First-principles data

| crystal | system | theory | remark | Et − Ev (+3/+1), a-Hf0.5Zr0.5O2 [eV] |
|---|---|---|---|---|
| V_O with added H near the a-Hf0.5Zr0.5O2/a-SiO2 interface | 1.2 Å from interface 1 on the amorphous Hf0.5Zr0.5O2 side | r2SCAN meta-GGA | one site in one model; the passivant doesn't stay bonded at the defect; includes a wider rearrangement of the stack; the same calculation in HSE06 missed its lab check | 2.36 |